DFT results

With r²SCAN, we obtain for tungsten (space group #229) (equitriaxial tensile stress state) (remark: past the first instability in r2SCAN) a d_min(W–W) at peak stress (neighbor pairs of the unstrained lattice) of 3.18 Å and a length of the longest original W–W bond at the stress maximum of 3.67 Å.